With HSE06, we obtain for a native C interstitial (C_{i}) in 4H-carborundum [P6_3mc] (4H polytype, charge 0, spin 1, about Cs symmetry, nucleus: Si with 4 C at 1.78 to 1.88 Å, 2.56 Å from the atom with the most spin) a site spin magnetisation (Voronoi-cell integration) of 0.077 electrons, a s-projected spin magnetization within the atom's PAW sphere of 0.010 electrons, a PAW-sphere p spin population of the atom of 0.016 electrons and a N_d↑ − N_d↓ in the atom's PAW sphere of 0.025 electrons.
With r2SCAN on HSE06 geometries, we obtain for Au on Si's site next to interstitial H in diamond cubic Si [Fd-3m] (charge 0, spin 1, about Cs symmetry, nucleus: Si with 1 H at 1.69 Å, 3 Si at 2.33 to 2.35 Å and 1 Au at 2.55 Å, 2.55 Å from the atom with the most spin) (remark: the ground state is unsure) a site spin magnetisation (Voronoi-cell integration) of 0.095 electrons.